{"compound": "Zr2MoAu", "space_group": "P4/mmm, #123", "method": "AM05", "volume [Å³/atom]": 18.6}
{"compound": "GaAlNP", "space_group": "P-4m2", "method": "HSE06", "volume [Å³/atom]": 15.1}